Computed values

trigonal Hf₅NbN₆ in P3̄m1, +1% biaxial strain parallel to (0001) by LDA => DOS near EF (about ±0.4 eV) 0.307 states/eV per atom, total energy per atom referenced to zero strain 3.523 meV per atom, ⟨σ∥⟩ (tension positive) 4.838 GPa